{"formula": "NaCdSbS3", "sg": "C2/c", "case": "v_S^{0} defect (6-fold site), 24-atom cell", "xc": "HSE06", "theoretical largest gap near E_F [eV]": 1.288, "theoretical energy of the lowest unoccupied state relative to the highest occupied state [eV]": 1.288}
{"formula": "Pb3SnSe3Te", "sg": "P4mm", "case": "v_Pb^{0} defect (site 2 of 3), 32-atom cell", "xc": "HSE06", "theoretical largest gap near E_F [eV]": 0.210, "theoretical energy of the lowest unoccupied state relative to the highest occupied state [eV]": 0.000}
{"formula": "H4NI", "sg": "P4/nmm", "case": "v_I^{0} defect, 48-atom cell", "xc": "HSE06+D3", "theoretical largest gap near E_F [eV]": 3.263, "theoretical energy of the lowest unoccupied state relative to the highest occupied state [eV]": 0.333, "net spin magnetisation per cell [Bohr magnetons]": 1, "largest local magnetic moment (spin contribution) [Bohr magnetons]": 0.022}
{"formula": "titanium trisulfide", "sg": "P2_1/m", "case": "Ca_Ti defect, 1 in 8", "xc": "TPSSh", "theoretical largest gap near E_F [eV]": 0.608, "theoretical energy of the lowest unoccupied state relative to the highest occupied state [eV]": 0.608, "experiment": "undoped TiS3 (P21/m): band gap 1.3 eV"}
{"formula": "LiMnPO5", "sg": "P-1", "case": "neutral O vacancy (site 4 of 5), 32-atom cell", "xc": "PBEsol", "theoretical largest gap near E_F [eV]": 0.416, "theoretical energy of the lowest unoccupied state relative to the highest occupied state [eV]": 0.416}
{"formula": "Sr3Hf3HO8", "sg": "P1", "case": "close pair", "xc": "HSE06", "remark": "doubtful: the cells may differ in a second way, such as a distortion that only some of them made, so their differences needn't come from the stated change", "theoretical largest gap near E_F [eV]": 4.057, "theoretical energy of the lowest unoccupied state relative to the highest occupied state [eV]": 0.851}
{"formula": "In4P3As", "sg": "Pm", "xc": "r²SCAN", "theoretical largest gap near E_F [eV]": 0.784, "theoretical energy of the lowest unoccupied state relative to the highest occupied state [eV]": 0.784}
{"formula": "KNiAu3C6N6", "sg": "P312", "case": "Ge_C defect, 1 in 12", "xc": "HSE06", "theoretical largest gap near E_F [eV]": 2.777, "theoretical energy of the lowest unoccupied state relative to the highest occupied state [eV]": 2.777, "net spin magnetisation per cell [Bohr magnetons]": 4, "largest local magnetic moment (spin contribution) [Bohr magnetons]": 1.768}